Calculations on hexagonal GaLuO₃ [P6₃cm] with r2SCAN (remark: without LO-TO splitting) yield a maximum zone-center phonon frequency (no LO-TO splitting) of 720 cm-1. Calculations on MgMnF5 [C2/c] with r2SCAN+U (remark: without LO-TO splitting) yield a maximum zone-center phonon frequency (no LO-TO splitting) of 670 cm-1. Calculations on Cu2CoSiO5 [C2/m] with r2SCAN+U (remark: without LO-TO splitting) yield a maximum zone-center phonon frequency (no LO-TO splitting) of 970 cm-1. With r2SCANh, we obtain for monoclinic As₃Be₂PSn₂ [C2] (remark: without LO-TO splitting) a maximum zone-center phonon frequency (no LO-TO splitting) of 545 cm-1.